Simulation summary

rhombohedral Pb2FeTaO6 (lead iron tantalum oxide) in No. 160 | r²SCAN+U | density ρ: 9.51 g/cm3 | energy relative to competing phases: 36 meV/atom
orthorhombic K2PtS2 (potassium platinum sulfide) in No. 71 | DD-r²SCANH with spin-orbit coupling | calculated band gap Eg: 3.0 eV
monoclinic La3NiO6 (lanthanum nickel oxide) in No. 10 | DFT-r2SCAN (remark: the magnetic order is undecided) | net magnetic moment μ: 0.1 μB per atom
Na2ZnAl2O5 in C2/m | DFT-r2SCAN | atomic volume: 9 Å³ per atom